Simulation summary

CaPb2Te3 (P-3m1, No. 164), neutral He in an interstitial position, simulation box of 24 atoms by r²SCAN -> largest host-atom relaxation distance 0.093 Å
stillwellite-type BO5PPb, neutral Li in an interstitial position, simulation box of 24 atoms by HSE06 -> largest host-atom relaxation distance 0.797 Å
CN5Nb4V2 (P3m1, No. 156), neutral O in an interstitial position, simulation box of 48 atoms by r²SCAN -> largest host-atom relaxation distance 0.637 Å
Ba2O6ReYb (Fm-3m, No. 225), neutral vacant O site, simulation box of 40 atoms by r²SCAN -> largest host-atom relaxation distance 0.089 Å
ordered Rb0.5K0.5TlCl2 (P2/m, No. 10), neutral interstitial Cl, simulation box of 32 atoms by HSE06 -> largest host-atom relaxation distance 0.634 Å
GeI2Sr4Te (P2/m, No. 10), neutral interstitial I, simulation box of 32 atoms by r²SCAN -> largest host-atom relaxation distance 0.966 Å
ordered Sn0.125Ge0.875Se0.875Te0.125 (Pm, No. 6), neutral Cu in an interstitial position, simulation box of 32 atoms by rVV10 -> largest host-atom relaxation distance 0.648 Å
IrPt3Si4Zr2 (P-4m2, No. 115), neutral interstitial Si, simulation box of 40 atoms by r²SCAN -> largest host-atom relaxation distance 1.119 Å
TiMnO4 (Cccm), neutral H interstitial, 36-atom cell by r²SCAN -> largest host-atom relaxation distance 0.687 Å
GaB2P3 (Cm), neutral O interstitial, 24-atom cell by r²SCAN -> largest host-atom relaxation distance 0.418 Å
Ga4Ir3PtSr2 (P-4m2, No. 115), neutral interstitial Pt, simulation box of 30 atoms by r²SCAN -> largest host-atom relaxation distance 0.499 Å
Ta4VN5 (P-6m2), neutral O interstitial, 40-atom cell by r²SCAN -> largest host-atom relaxation distance 0.638 Å
Ge3Se2Sn3Te4 (P1, No. 1), neutral H in an interstitial position, simulation box of 24 atoms by r²SCAN+rVV10 -> largest host-atom relaxation distance 0.327 Å
Hf2RhZr (P4/mmm, No. 123), neutral interstitial Zr, simulation box of 32 atoms by r²SCAN -> largest host-atom relaxation distance 3.263 Å
In2ZnZr3 (P4/mmm, No. 123), neutral H in an interstitial position, simulation box of 24 atoms by r²SCAN -> largest host-atom relaxation distance 0.117 Å
Ti6NbBi (Amm2), neutral Ti vacancy (site 3 of 4), 32-atom cell by r²SCAN -> largest host-atom relaxation distance 0.421 Å